Al8Mo3 (C2/m, No. 12)
functional: RPBE
remark: it has a gap in HSE06, so may be no metal
lattice parameter along the a axis: 9.2799 angstrom
cell parameter along the b axis: 3.6765 angstrom
cell length c: 10.1433 angstrom

ZB AlN:Ca (Ca on 18.8% of cation sites, compensating V_N on 6.25% of N sites), relaxed lattice parameters and positions (zero stress), one Al39Ca9N45 SQS, no configurational averaging
functional: DFT (PBEsol)
remark: not checked against measurements
unit-cell edge length a: 4.540 angstrom

AlN (wurtzite), Be content 16.7% and Zr content 16.7% of cation sites, relaxed lattice parameters and positions (zero stress), one Al32Be8Zr8N48 SQS, no configurational averaging
functional: r²SCAN+rVV10
remark: not checked against measurements
unit-cell edge length a: 3.172 angstrom
cell length c: 4.910 angstrom

zinc blende Al0.75Sc0.25N with Gd on 12.5% of the cation sites, stress-free, one quasi-random Al30Sc12Gd6N48 cell
functional: DFT-LDA
remark: not checked against measurements
unit-cell edge length a: 4.564 angstrom

anatase TiO2 with 1 Sc for Ti and 1 interstitial H in 16 formula units, lowest arrangement found, stress-free, space group Pm, the ideal anatase cell's axes a ≤ b
functional: r²SCAN+rVV10
remark: not checked against measurements
unit-cell edge length a: 3.785 angstrom
unit-cell edge length b: 3.794 angstrom
unit-cell dimension c: 9.590 angstrom
V_cell/Z: 34.43 Å3
largest deviation of α, β or γ from 90°: 0.2 °

Al0.83Sc0.17N (wurtzite), Ga content 50% of cation sites, relaxed lattice parameters and positions (zero stress), one Ga24Al16Sc8N48 SQS, no configurational averaging
functional: r²SCAN+rVV10
unit-cell edge length a: 3.210 angstrom
cell length c: 5.130 angstrom

polar orthorhombic (Pca21) HfO2 with Si on 6.25% of the cation sites and Ce on 6.25% of the cation sites, stress-free, one quasi-random Hf28Si2Ce2O64 cell
functional: DFT (PBEsol)
remark: not checked against measurements
unit-cell edge length a: 5.273 angstrom
cell parameter b: 5.040 angstrom
cell length c: 5.051 angstrom

rock salt Zn0.67Mg0.33O with uncompensated vacancies on 2.08% of the O sites, relaxed lattice parameters and positions (zero stress), one Zn32Mg16O47 SQS, no configurational averaging
functional: DFT (PBEsol)
remark: not checked against measurements
unit-cell edge length a: 4.245 angstrom

perovskite SrTiO3 with 1 Y and 1 Ta both substituting for Ti per 4 formula units, most stable configuration found, fully relaxed, P1 symmetry, pseudocubic a ≤ b ≤ c
functional: DFT (PBEsol)
remark: not checked against measurements
unit-cell edge length a: 3.997 angstrom
unit-cell edge length b: 4.017 angstrom
unit-cell dimension c: 4.030 angstrom
V_cell/Z: 64.70 Å3
avg. ∠M–X–M (X = anion linking MX₆ octahedra): 159.7 °
largest deviation of α, β or γ from 90°: 0.2 °

Zr-doped o-HfO2 (Pca2₁) at 75% of the cation sites, with the dopants layered in successive adjacent cation planes perpendicular to b, Zr24Hf8O64 supercell, cell shape and volume relaxed to zero stress
functional: r²SCAN+rVV10
unit-cell edge length a: 5.260 angstrom
cell parameter b: 5.051 angstrom
cell length c: 5.073 angstrom

GaN (wurtzite), Sc content 33.3% of cation sites, (0001)-oriented film at +1% biaxial strain, single Ga32Sc16N48 special quasirandom structure
functional: DFT (r2SCAN)
remark: not checked against measurements
unit-cell edge length a: 3.338 angstrom
cell length c: 5.152 angstrom

perovskite SrTiO3/LaAlO3 (111) superlattice, stress-free I-4 phase, 1/1 cation-plane repeat, referred to the pseudocubic cell with a ≤ b ≤ c
functional: DFT (PBEsol)
remark: not checked against measurements; its symmetry isn't settled
unit-cell edge length a: 3.819 angstrom
unit-cell edge length b: 3.819 angstrom
unit-cell dimension c: 3.854 angstrom
V_cell/Z: 56.19 Å3
avg. ∠M–X–M (X = anion linking MX₆ octahedra): 169.9 °

polar orthorhombic ZrO2 (space group 29) with cation-site Zn at 3.12% and compensating O vacancies on 1.56% of the O sublattice, (111)-oriented film at 0% biaxial strain, single Zr31ZnO63 special quasirandom structure
functional: DFT (r2SCAN)
remark: not checked against measurements
unit-cell edge length a: 5.287 angstrom
cell parameter b: 5.072 angstrom
cell length c: 5.107 angstrom

TiCuSi (Pnma, No. 62), short axis b, intermediate axis a, long axis c
functional: DFT (r2SCAN)
lattice parameter along the a axis: 6.172 angstrom
cell parameter along the b axis: 3.728 angstrom
cell length c: 7.085 angstrom

180° ferroelectric domain wall lying in the (10-10) plane of wurtzite Al0.667Sc0.333N, IDB* boundary (zigzag), random-alloy model with 216 sites, one configuration only
functional: r²SCAN+rVV10
unit-cell parameter a in the single-domain state: 3.264 angstrom
c-axis lattice constant of the single-domain state: 4.986 angstrom

L10 MgIn
functional: RPBE
lattice parameter along the a axis: 3.321 angstrom
cell length c: 4.442 angstrom
experiment: a = 3.24, c = 4.38 Å (β'', L10, approximate composition, stable below about 300 C)

layered hexagonal (held flat) ZnO with Mg on 33.3% of the cation sites, clamped to the wurtzite phase's (0001) plane at -3% biaxial strain, one quasi-random Zn32Mg16O48 cell
functional: DFT (r2SCAN)
remark: not checked against measurements
unit-cell edge length a: 3.150 angstrom
cell length c: 5.543 angstrom

polar orthorhombic (Pca21) HfO2 with Al on 12.5% of the cation sites and compensating vacancies on 3.12% of the O sites, with the dopants filling adjacent cation planes in turn, normal to the polar phase's a axis, stress-free, Hf28Al4O62 cell
functional: DFT (PBEsol)
remark: not checked against measurements
unit-cell edge length a: 5.232 angstrom
cell parameter b: 4.988 angstrom
cell length c: 5.038 angstrom

ZnO (wurtzite), Cd content 25% of cation sites, (0001)-oriented film at -1% biaxial strain, single Zn36Cd12O48 special quasirandom structure
functional: r²SCAN+rVV10
remark: not checked against measurements
unit-cell edge length a: 3.286 angstrom
cell length c: 5.367 angstrom

AlN (wurtzite), Sr content 12.5% and Ge content 12.5% of cation sites, relaxed lattice parameters and positions (zero stress), one Al36Sr6Ge6N48 SQS, no configurational averaging
functional: DFT (r2SCAN)
remark: not checked against measurements
unit-cell edge length a: 3.217 angstrom
cell length c: 5.160 angstrom

wurtzite AlN with Mg on 6.25% of the cation sites and W on 2.08% of the cation sites, stress-free, one quasi-random Al44Mg3WN48 cell
functional: r²SCAN+rVV10
remark: not checked against measurements
unit-cell edge length a: 3.129 angstrom
cell length c: 4.986 angstrom

anatase TiO2 co-doped with 1 Y on Ti and 1 F on O sites per 16 formula units, stress-free Pm cell, most stable ordering found, in the frame of the ideal anatase cell with a ≤ b
functional: DFT-LDA
remark: not checked against measurements; its symmetry isn't settled
unit-cell edge length a: 3.746 angstrom
unit-cell edge length b: 3.767 angstrom
unit-cell dimension c: 9.696 angstrom
V_cell/Z: 34.20 Å3
largest deviation of α, β or γ from 90°: 0.1 °

D022 TaPd3 (I4/mmm)
functional: DFT (PBEsol)
lattice parameter along the a axis: 3.876 angstrom
cell length c: 7.956 angstrom
experiment: a = 3.89 Å (TiAl3 type (DO22))

Zn/Mo co-doped rocksalt GaN with 6.25% Zn and 2.08% Mo on the cation sites, relaxed lattice parameters and positions (zero stress), one Ga44Zn3MoN48 SQS, no configurational averaging
functional: r²SCAN+rVV10
remark: not checked against measurements
unit-cell edge length a: 4.224 angstrom